Computed values

Rh(cyclo[CCHCHCHCH]) adsorbed on Al/Rh-terminated RhAl(110) precovered with 3.0 Cl per nm², slab area 1.01 × 10⁻¹⁴ cm² per cell; rev-vdW-DF2; nearest surface Al distance from adsorbate Rh: 2.34 angstrom; nearest-neighbour distance from adsorbate Rh to surface Rh: 2.73 angstrom; nearest surface Al distance from adsorbate C: 1.97 angstrom; nearest surface Rh distance from adsorbate C: 2.29 angstrom; maximum C-C bond length within the adsorbate: 1.47 angstrom; longest Rh-C bond length in the adsorbate: 2.30 angstrom